DFT results

RPBE//r2SCAN+rVV10 run on clean AlN(10-10) surface, etch step COF2(g) → COF (on 1 Al and 1 N) + F (on 1 Al) (COF2 breaking its C-F bond), A_cell = 0.93 nm² (remark: not checked against measurements) finished: energy of reaction (infinitely separated reactants to product) = -4.14 eV
harmonic transition-state theory on r2SCAN+rVV10//rev-vdW-DF2 run on dissociation of MoO(NH2)Cl4* into MoOCl4* and NH2* on Mo/N-terminated β-Mo2N(001) (remark: the same calculation in rev-vdW-DF2 missed its lab check on barriers; may include the slab's own magnetism; the barrier may be too low, as DFT didn't follow the whole path) finished: log10 kf(200 °C) in s⁻¹ = 6.4, log10 kf(300 °C) in s⁻¹ = 7.5, log10 kf(400 °C) in s⁻¹ = 8.3
scalar-relativistic LDA run on isolated neutral Tc–Sn atom pair, most stable electronic state found, E = 0 for the dissociated atoms (remark: not checked against measurements) finished: two-body interaction energy at 2.4 Å separation = -4.077 eV
r2SCAN+rVV10//rev-vdW-DF2 run on bond scission of adsorbed N(CH3)3 that gives CH3N(CH2)CH3* and H* on iridium (111) (remark: the same calculation in rev-vdW-DF2 missed its lab check) finished: barrier height from the adsorbed reactant to the transition state = 0.73 eV, transition-state energy relative to the gas-phase reactant = -0.99 eV